First-principles data

Within r2SCAN+rVV10, the etch step (*O)SiF3 + Cl2(g) → *OCl + SiClF3(g) (Cl2 breaking the last Si-O back bond; once the site has reacted with 1 HF) on F-decorated α-quartz SiO2(0001), 9.7 F per nm² (periodic surface cell, 1.44 nm² in area) is found to have an atomic charge of the reacting O atom at the transition state from Bader analysis of -1.33 e and an atomic charge of the reacting Si atom at the transition state from Bader analysis of 3.32 e.